Computed values

Compound  System  Method  Remark  Energy relative to the preferred form with site symmetry m [eV]  Mean NN distance dNN of Ge [Å]  Smallest first-neighbour distance around germanium [Å]  Longest bond length around Ge [Å]  Ge off-centering distance [Å]
orthorhombic Pmc2₁ MgZnO₂ with Ge at 2.6×10²¹ cm⁻³ on 12.5% of Zn sites  ordered alloy, periodic array of neutral dopants, at the undoped r2SCAN lattice, second-lowest competing form, site symmetry 1  r2SCAN  not checked against measurements  0.29  2.182  1.930  2.925  0.10